DFT results

hybrid DFT (HSE06) gives Ta at the Mo position (Ta_Mo) in MoSnO4 (I41md) (on 1 of 4 sublattice sites) (remark: not the ground state) a near-Fermi-level density of states (DOS, window half-width ≈ 0.4 eV) of 0.031 states/eV per atom, a DOS spin polarization near E_F of 97.68 %, a net spin magnetization integrated over the cell of 7 μ_B and a largest single-site spin moment (m_max) of 1.791 μ_B.

DFT (r2SCAN) gives a neutral Al-on-Fe antisite (Al_Fe) in Al9Fe2Ba (P6/mmm) (24-atom supercell) a near-Fermi-level density of states (DOS, window half-width ≈ 0.4 eV) of 0.286 states/eV per atom.

GAM gives In3Pt5 (Pbam) a near-Fermi-level density of states (DOS, window half-width ≈ 0.4 eV) of 0.360 states/eV per atom.

DFT (r2SCAN) gives PtCoSr2O6 (I4/m) (remark: doubtful: it relaxed to a cell whose proportions differ from the given one's by over 8%) a near-Fermi-level density of states (DOS, window half-width ≈ 0.2 eV) of 0.448 states/eV per atom, a DOS spin polarization near E_F of -97.57 % and a largest single-site spin moment (m_max) of 2.999 μ_B.

PET-OMAD-S (machine-learned potential) gives a neutral Sb vacancy (V_Sb) in Al3Ti10Sb3 (P-62m) (32-atom supercell, elemental reference states) an energy of formation of 3.67 eV.

r2SCAN+D3(BJ) predicts that V4ZnAlC2 (P-6m2) has a near-Fermi-level density of states (DOS, window half-width ≈ 0.2 eV) of 0.599 states/eV per atom.

HSE12s predicts that Sn substituting for P (4-fold site) in CsCd4P3 (P4/mmm) (1 in 12) (remark: doubtful) has a net spin magnetization integrated over the cell of 1 μ_B.

hybrid DFT (HSE06) gives Zn6AuPd2 (P-62m) a near-Fermi-level density of states (DOS, window half-width ≈ 0.4 eV) of 0.247 states/eV per atom.

optB88-vdW gives Sn at the Bi position (Sn_Bi) in Bi3Y4 (I-43d) (on 1 of 12 sublattice sites) (remark: doubtful: it includes the strain energy of another functional's geometry) a ΔE_sub of 0.04 eV.

hybrid DFT (HSE06) predicts that Co2AgSb4 (C2/m) has a calculated band-gap energy of 0.00 eV.

DFT (r2SCAN) gives a neutral Mg vacancy (Vac_Mg) in HfV2MgO6 (R3) (40-atom supercell) a mean radial shift ⟨Δr⟩ of the defect's first neighbours (negative if inward) of 0.151 angstrom and a largest displacement of a host atom of 0.233 angstrom.

HISS predicts that a neutral Al vacancy (V_Al) in Al3RhIr2Zr3 (P31m) (27-atom supercell) has a near-Fermi-level density of states (DOS, window half-width ≈ 0.4 eV) of 0.418 states/eV per atom.